{"compound": "magnesium titanium trioxide", "space_group": "R-3, no. 148", "system": "in the unit cell of MgSiO3", "method": "MACE-MPA-0 (machine-learned potential)", "shear modulus (Hill average) [GPa]": 102.4, "Young's modulus (Hill average) [GPa]": 276.1, "elastic constant C11 [GPa]": 462.4, "elastic constant C12 [GPa]": 287.5, "elastic constant C13 [GPa]": 214.7, "elastic constant C33 [GPa]": 390.5}
{"compound": "ordered ZnS0.6Te0.4", "space_group": "R3m, no. 160", "method": "Stillinger-Weber (force field)", "shear modulus (Hill average) [GPa]": 36.99, "Young's modulus (Hill average) [GPa]": 99.02, "elastic constant C11 [GPa]": 184.2, "elastic constant C12 [GPa]": 93.99, "elastic constant C13 [GPa]": 65.11, "elastic constant C33 [GPa]": 128.4}
{"compound": "HfZr2TiSi4", "space_group": "Pm", "method": "MACE-MPA-0 (machine-learned potential)", "shear modulus (Hill average) [GPa]": 101.4, "Young's modulus (Hill average) [GPa]": 249.9}
{"compound": "B3 magnesium telluride", "method": "r2SCAN+D4", "shear modulus (Hill average) [GPa]": 13.55, "Young's modulus (Hill average) [GPa]": 36.42, "elastic constant C11 [GPa]": 49.46, "elastic constant C12 [GPa]": 33.48, "elastic constant C44 [GPa]": 19.30}
{"compound": "NbRuCo", "space_group": "Imma, no. 74", "method": "PET-OMat-S (machine-learned potential)", "shear modulus (Hill average) [GPa]": 80.63, "Young's modulus (Hill average) [GPa]": 216.7}
{"compound": "LaY3O6", "space_group": "Pm, no. 6", "method": "PBE", "shear modulus (Hill average) [GPa]": 37.56, "Young's modulus (Hill average) [GPa]": 102.5}
{"compound": "Zr3Ti3In2C2", "space_group": "Pmmm", "method": "SevenNet-l3i5 (machine-learned potential)", "shear modulus (Hill average) [GPa]": 55.74, "Young's modulus (Hill average) [GPa]": 147.5, "energy relative to the P-4m2 order [meV/atom]": -26.97}
{"compound": "cubic lead(II) titanate", "method": "PBEsol", "shear modulus (Hill average) [GPa]": 98.77, "Young's modulus (Hill average) [GPa]": 252.5, "elastic constant C11 [GPa]": 318.1, "elastic constant C12 [GPa]": 126.0, "elastic constant C44 [GPa]": 100.6, "lab value": "C11 = 234 GPa (cubic paraelectric, 783 K), C44 = 62 GPa (cubic paraelectric, 783 K); PbTiO3 (P4mm): Young's modulus = 81 GPa (298 K)"}